Computed values

SnSiO4 [Pmn21], (001)-plane biaxial strain: -0.5%; GGA-PBE; harmonic average of the effective mass of holes over crystal directions 1.601 m0; ΔE vs. the undeformed cell 0.622 meV atom⁻¹; average in-plane stress (σ_xx + σ_yy)/2 (tensile > 0) -1.754 GPa